{"compound": "Li2PtC2", "space_group": "P-3m1", "system": "ε_[11-20] = +0.5%, uniaxial", "method": "RPBE", "mean density of states in a window of roughly ±0.2 eV centred on EF [states/eV per atom]": 0.017}
{"compound": "TiFeH2", "space_group": "Pmma", "method": "PW91", "mean density of states in a window of roughly ±0.2 eV centred on EF [states/eV per atom]": 0.714, "spin polarisation of the electronic states near the Fermi level [%]": -12.71, "maximum spin magnetic moment on a single atom [μ_B]": 0.970}
{"compound": "MnAlPb", "space_group": "P4/nmm", "method": "SCAN", "mean density of states in a window of roughly ±0.2 eV centred on EF [states/eV per atom]": 0.517, "spin polarisation of the electronic states near the Fermi level [%]": -33.22, "maximum spin magnetic moment on a single atom [μ_B]": 3.195}
{"compound": "Pb5C4Ge", "space_group": "P3m1", "system": "at 1 GPa", "method": "DFT (PBEsol)", "mean density of states in a window of roughly ±0.2 eV centred on EF [states/eV per atom]": 0.229}
{"compound": "WMo3N4", "space_group": "P-6m2", "system": "[11-20]–[1-100] shear strain: +3.38%", "method": "DFT (PBE)", "mean density of states in a window of roughly ±0.2 eV centred on EF [states/eV per atom]": 0.373, "strain energy [meV/atom]": 7.433, "shear component of the stress tensor [GPa]": 6.891}
{"compound": "Hf2ZrTiN4", "space_group": "P2/m", "method": "DFT (PBEsol)", "mean density of states in a window of roughly ±0.2 eV centred on EF [states/eV per atom]": 0.351}
{"compound": "TiAl", "space_group": "P-6m2", "system": "(0001) biaxial strain, ε = +2%", "method": "DFT (PBEsol)", "mean density of states in a window of roughly ±0.2 eV centred on EF [states/eV per atom]": 1.337, "average Fermi velocity [10⁵ m/s]": 2.843, "strain energy [meV/atom]": 7.806, "half-trace of the in-plane stress tensor (compression negative) [GPa]": 3.659}
{"compound": "MoSi2-type Au2Al", "space_group": "I4/mmm", "method": "WC", "mean density of states in a window of roughly ±0.2 eV centred on EF [states/eV per atom]": 0.235, "average Fermi velocity [10⁵ m/s]": 11.69}
{"compound": "Fe4CoPtNi2", "space_group": "P4/mmm", "method": "DFT (r2SCAN)", "mean density of states in a window of roughly ±0.2 eV centred on EF [states/eV per atom]": 0.796, "spin polarisation of the electronic states near the Fermi level [%]": -68.59, "maximum spin magnetic moment on a single atom [μ_B]": 3.088}
{"compound": "Ti2RuAlO6", "space_group": "C2/m", "system": "at 12 GPa", "method": "DFT (PBE)", "mean density of states in a window of roughly ±0.2 eV centred on EF [states/eV per atom]": 0.687, "spin polarisation of the electronic states near the Fermi level [%]": 65.57}
{"compound": "VReS4", "space_group": "P-6m2", "method": "PBE+D3(BJ)", "mean density of states in a window of roughly ±0.2 eV centred on EF [states/eV per atom]": 0.906}
{"compound": "YAl2Si2", "space_group": "P-3m1", "system": "ε_[1-100] = +1.2%, uniaxial", "method": "DFT (PBE)", "mean density of states in a window of roughly ±0.2 eV centred on EF [states/eV per atom]": 0.320, "strain energy [meV/atom]": 0.848, "stress along the uniaxial loading direction (positive for tension) [GPa]": 1.159}
{"compound": "Ti3V2N5", "space_group": "R-3m", "method": "DFT (r2SCAN)", "remark": "doubtful", "mean density of states in a window of roughly ±0.2 eV centred on EF [states/eV per atom]": 0.491}
{"compound": "cubic CaRuO3", "method": "DFT (PBEsol)", "mean density of states in a window of roughly ±0.2 eV centred on EF [states/eV per atom]": 0.506, "spin polarisation of the electronic states near the Fermi level [%]": 5.50, "maximum spin magnetic moment on a single atom [μ_B]": 0.888}
{"compound": "breithauptite (NiSb)", "space_group": "P63/mmc", "method": "DFT (r2SCAN)", "mean density of states in a window of roughly ±0.2 eV centred on EF [states/eV per atom]": 0.442, "average Fermi velocity [10⁵ m/s]": 6.623}
{"compound": "CsCl-type AgCd", "method": "DFT (PBEsol)", "mean density of states in a window of roughly ±0.2 eV centred on EF [states/eV per atom]": 0.264, "average Fermi velocity [10⁵ m/s]": 14.36}
{"compound": "fcc Au", "experiment": "plasma energy 8.6 eV (Drude model)", "method": "TPSS", "mean density of states in a window of roughly ±0.2 eV centred on EF [states/eV per atom]": 0.283, "average Fermi velocity [10⁵ m/s]": 13.53, "unscreened plasma energy averaged over polarisation directions [eV]": 8.902, "⟨ρλ⟩ (orientational average) [10⁻¹⁶ Ω m²]": 8.509}
{"compound": "InB2Sb3", "space_group": "P3m1", "system": "at 1.5 GPa", "method": "DFT (PBE)", "mean density of states in a window of roughly ±0.2 eV centred on EF [states/eV per atom]": 0.385}
{"compound": "Pb2FeBiO6", "space_group": "Fm-3m", "method": "DFT (PBE)", "remark": "not the ground state; doubtful", "mean density of states in a window of roughly ±0.2 eV centred on EF [states/eV per atom]": 0.153, "spin polarisation of the electronic states near the Fermi level [%]": -78.31}
{"compound": "CuSnO2", "system": "two-dimensional crystal", "method": "DFT (PBE)", "remark": "doubtful", "mean density of states in a window of roughly ±0.2 eV centred on EF [states/eV per atom]": 0.254}
{"compound": "cubic ZrN", "method": "DFT (PBEsol)", "mean density of states in a window of roughly ±0.2 eV centred on EF [states/eV per atom]": 0.329, "E − E(P63/mmc) [meV/atom]": -47.84}
{"compound": "Mg7Sn", "space_group": "P-6m2", "system": "on the lattice of Mg7Al", "method": "LAK", "mean density of states in a window of roughly ±0.2 eV centred on EF [states/eV per atom]": 0.406}
{"compound": "CaHfLi2Sn4", "space_group": "P4/mmm", "method": "rev-vdW-DF2", "remark": "doubtful", "mean density of states in a window of roughly ±0.2 eV centred on EF [states/eV per atom]": 0.383}
{"compound": "AuMg", "space_group": "P63/mmc", "method": "DFT (PBEsol)", "mean density of states in a window of roughly ±0.2 eV centred on EF [states/eV per atom]": 0.291, "average Fermi velocity [10⁵ m/s]": 10.24}